Au₄Cu (I4/mmm, No. 139) by r2SCAN -> average volume per atom 16.3 Å³ per atom
ordered In₀.₂₅Ga₀.₇₅ (Cmcm, No. 63) by r2SCAN -> bare Drude plasma energy 7.15 eV, lowest principal unscreened plasma frequency 6.78 eV, lowest plasmon excitation energy 12.85 eV, plasmonic FOM (−Re ε/Im ε) at 633 nm 1.6, solar energy absorption of an opaque layer 14 %, luminous transmittance of a 10 nm thick film 8 %
BrLiO₂Te (P2₁/m, No. 11) by r2SCAN+rVV10 -> average Bader volume of Li 3.5 Å^3, average Bader volume of Te 16.6 Å^3, average Bader volume of Br 34.9 Å^3, average Bader volume of O 15.1 Å^3
Al₂PdY₆ (P4₂/mnm, No. 136) by r2SCAN -> main component Vzz of the EFG tensor at Pd -0.50 ×10²¹ V/m², EFG asymmetry (Pd) 0.67, Pd quadrupolar coupling constant CQ (absolute value) 7.97 MHz, highest ν_NQR(Pd) 2.23 MHz, main component Vzz of the EFG tensor at Al -0.63 ×10²¹ V/m², EFG asymmetry (Al) 0.38
Br₅CdGeK (C2/c, No. 15) by r2SCAN+rVV10 -> calculated lowest direct bandgap 2.64 eV
CuO₈P₃ (C2/m, No. 12) by r2SCAN -> electron effective mass at 8° from [101] 0.50 mₑ, electron effective mass me* along the b direction 0.53 mₑ, electron effective mass at 10° from [101̄] 1.2 mₑ
F₆NaNiRu (C2/m, No. 12) by r2SCAN+U -> mh* (∥ b) 1.8 mₑ
GaPdSc (Pnma, No. 62) by r2SCAN -> ρλ figure of merit along the worst transport axis 21.7 ×10⁻¹⁶ Ω m²
B₂Ba₂MgO₆ (R3̄m, No. 166) by r2SCAN -> ratio of bulk modulus to shear modulus 3.58, compressional wave velocity 5.18 km s⁻¹, transverse elastic wave velocity vt 2.34 km s⁻¹, average speed of sound 2.64 km s⁻¹, Debye temperature (ΘD) 339 K, theoretical minimum κL 1.0 W/(m·K)
ordered In₀.₅Ga₀.₅Sn₂ (Immm, No. 71) by r2SCAN -> CIELAB lightness L* 94, colour parameter a* 0.00, color parameter b* -1, C*ab 1
BaCl₆Ru (C2/c, No. 15) by r2SCAN+rVV10 -> CBM effective mass 25.00 mₑ
V3SBr7 (Cm) by r2SCAN+U+rVV10 -> average Bader volume of V 10.2 Å^3, average Bader volume of S 27.4 Å^3, average Bader volume of Br 31.7 Å^3